Computed values

Task: estimate the r²SCAN result for TaMo3C2N2(11-20) surface (space group P-6m2, #187) (7.2 Å film).
Answer: density of states within about 0.2 eV of the Fermi level 0.452 states/eV per atom

Q: What does GGA-PBEsol give for Ti3Fe2Ga(110) surface (space group P4/mmm, #123) (4.1 Å film)?
A: The density of states within about 0.2 eV of the Fermi level is 0.847 states/eV per atom.

Task: estimate the r²SCAN+SOC result for IrPt(100) surface (space group P4/nmm, #129) (6.8 Å film).
Answer: density of states within about 0.2 eV of the Fermi level 1.387 states/eV per atom

Task: estimate the GGA-PBEsol result for Mg3PdIn(001) surface (space group C2/m, #12) (8.7 Å film) (remark: doubtful).
Answer: density of states within about 0.2 eV of the Fermi level 0.578 states/eV per atom

Q: What does r²SCAN+SOC give for Ti5NbAl6(001) surface (space group Immm, #71) (17.8 Å film)?
A: The density of states within about 0.2 eV of the Fermi level is 0.735 states/eV per atom.

Q: What does r²SCAN+D3(BJ) give for BaSrPdAl(11-20) surface (space group R3m, #160) (6.6 Å film)?
A: The density of states within about 0.2 eV of the Fermi level is 0.923 states/eV per atom.

Q: What does r²SCAN+D3(BJ)+SOC give for LaPdIn2(001) surface (space group Cmcm, #63) (11.2 Å film)?
A: The density of states within about 0.2 eV of the Fermi level is 0.599 states/eV per atom.

Task: estimate the vdW-DF-cx result for Zr3Co2PdAl3(10-10) surface (space group P-62m, #189) (6.0 Å film).
Answer: density of states within about 0.2 eV of the Fermi level 1.001 states/eV per atom

Task: estimate the rev-vdW-DF2 result for RhSn2(101) surface (space group I4/mcm, #140) (10.6 Å film).
Answer: density of states within about 0.2 eV of the Fermi level 0.582 states/eV per atom

Q: What does r²SCAN give for a (001) film of Fe2Ir5Ni2 (about 11 Å thick (on the ordered crystal's own axes), with Ru for the outermost Fe)?
A: The density of states within about 0.2 eV of the Fermi level is 1.098 states/eV per atom, the spin polarisation near the Fermi level is -2.57 % and the largest spin moment on one atom is 3.042 μB.

Task: estimate the r²SCAN+SOC result for the (100) surface of YPt3As (space group I4mm) (6.0 Å film).
Answer: density of states within about 0.2 eV of the Fermi level 0.458 states/eV per atom

Q: What does LDA give for Ga2Sn2Bi (space group P4/mbm, #127)?
A: The density of states within about 0.2 eV of the Fermi level is 0.489 states/eV per atom.